ordered Al0.75Ga0.25Sb0.5As0.5 [Cmm2], (001) biaxial strain, ε = +2.4%
functional: DFT (PBEsol)
maximum distance from Sb to its first-shell neighbors: 2.651 Å
lattice strain Δd/d0 of the (001) planes: -2.413 %

Ag3Sb [Pmm2], -1.6% uniaxial strain along [100]
functional: r2SCAN meta-GGA
maximum distance from Sb to its first-shell neighbors: 3.138 Å
average strain perpendicular to the loading direction: 0.616 %

Ni2InSb [P21], P = 12 GPa
functional: DFT (PBEsol)
maximum distance from Sb to its first-shell neighbors: 2.653 Å
volume change: -8.988 %

ordered Sb2Se0.5Te2.5 [Cm], P = 4 GPa
functional: r²SCAN+D3(BJ)
maximum distance from Sb to its first-shell neighbors: 3.186 Å
volume change: -11.91 %

BiSb3SeTe5 [Cm], (100) biaxial strain, ε = +2.4%
functional: PBE+D3(BJ)
maximum distance from Sb to its first-shell neighbors: 3.226 Å
lattice strain Δd/d0 of the (100) planes: -2.642 %

ordered Sb2S1.5Te1.5 [C2/m], (001) biaxial strain, ε = -1%
functional: PBE+D3(BJ)
maximum distance from Sb to its first-shell neighbors: 3.057 Å
lattice strain Δd/d0 of the (001) planes: 0.798 %

MgSbF5 [P21/c], +1.6% biaxial strain in the (010) plane
functional: DFT (PBE)
maximum distance from Sb to its first-shell neighbors: 2.328 Å
lattice strain Δd/d0 of the (010) planes: -1.137 %

InGa2AsSb2 [Cm], [100] axis strained uniaxially by +2.4%
functional: DFT (PBEsol)
maximum distance from Sb to its first-shell neighbors: 2.844 Å
average strain perpendicular to the loading direction: -0.523 %

BiSbO4 [Cmmm], +1.6% uniaxial strain along [001]
functional: DFT (PBE)
maximum distance from Sb to its first-shell neighbors: 2.116 Å
average strain perpendicular to the loading direction: -0.491 %

clinocervantite (antimony tetroxide), [001] axis strained uniaxially by -0.8%
functional: DFT (PBEsol)
maximum distance from Sb to its first-shell neighbors: 2.204 Å
average strain perpendicular to the loading direction: 0.125 %

Al2AsSb [C222]
functional: DFT (PBEsol)
maximum distance from Sb to its first-shell neighbors: 2.660 Å

Cu2Mn2AsSb [P21/m], -4.5% uniaxial strain along [100]
functional: DFT (PBE)
maximum distance from Sb to its first-shell neighbors: 3.006 Å
average strain perpendicular to the loading direction: 2.240 %

ordered AlP0.25Sb0.75 [Pmm2], (001) biaxial strain, ε = +1%
functional: DFT (PBEsol)
maximum distance from Sb to its first-shell neighbors: 2.707 Å
lattice strain Δd/d0 of the (001) planes: -1.043 %

Ta2Nb2As4SbP3 [Cm], -0.5% biaxial strain in the (010) plane
functional: DFT (PBEsol)
maximum distance from Sb to its first-shell neighbors: 2.817 Å
lattice strain Δd/d0 of the (010) planes: 0.297 %

HfWSbP [Imm2], (001) biaxial strain, ε = +2.4%
functional: DFT (PBE)
maximum distance from Sb to its first-shell neighbors: 2.899 Å
lattice strain Δd/d0 of the (001) planes: -2.386 %

antimony trioxide (Sb2O3) [Pccn], (001) biaxial strain, ε = +4.5%
functional: DFT (PBEsol)
maximum distance from Sb to its first-shell neighbors: 2.064 Å
lattice strain Δd/d0 of the (001) planes: -0.350 %